Calculated properties

| Formula | Symmetry | Method | Remark | Result |
|---|---|---|---|---|
| Ru7Ti | Cmm2 | PBEsol | - | elastic Debye temperature 535.5 K |
| La4TeSe3At4 | Cm | r²SCAN+D3(BJ) | without LO-TO splitting | highest zone-center phonon 176 cm⁻¹ |